Calculated properties

| formula | space group | case | method | remark | result |
|---|---|---|---|---|---|
| hafnium germanide HfGe | Fm$\bar{3}$m | - | DFT-LDA | - | V/N 18.6 Å3/atom |
| Ni-Cu compound NiCu$_4$ | I4/m | -1.2% biaxial strain in the (001) plane | AM05 | - | DOS near E$_F$ (about ±0.2 eV) 0.419 states/eV per atom; energy difference ΔE with respect to the unstrained lattice 1.664 meV/atom; mean biaxial stress (tension positive) -2.157 GPa |
| AtH$_4$N | Imm2 | - | GGA-PBEsol | without LO-TO splitting | ω$_{max}$(Γ) 3260 cm-1 |
| francium cesium copper bromide FrCs$_3$CuBr$_3$ | Amm2 | - | GGA-PBEsol | - | V/N 47.2 Å3/atom |
| YAgSe2 | C2/m | +1% biaxial strain in the (010) plane | WC | doubtful: the result may owe much to the strain of another method's geometry | theoretical band gap 1.59 eV |
| Mg$_3$Se$_2$Te$_2$Zn | Amm2 | - | r²SCAN | without LO-TO splitting | ω$_{max}$(Γ) 302 cm-1 |
| RbLaSSe | R3m | - | r2SCANh | - | V/N 32.5 Å3/atom |
| Ba-Cu-Au compound Ba$_4$CuAu | P2/m | - | r²SCAN | - | V/N 41.3 Å3/atom |